Computed values

According to r2SCAN meta-GGA, IrNa4Rh3S8 in R-3m, rhombohedral has a basal-plane hole effective mass of 1.5 m0 and a hole mass parallel to the c-axis of 1.6 m0. According to r2SCAN meta-GGA, O6PuS in P2_1/c, monoclinic has a volume per atom of 16.3 Å³/atom.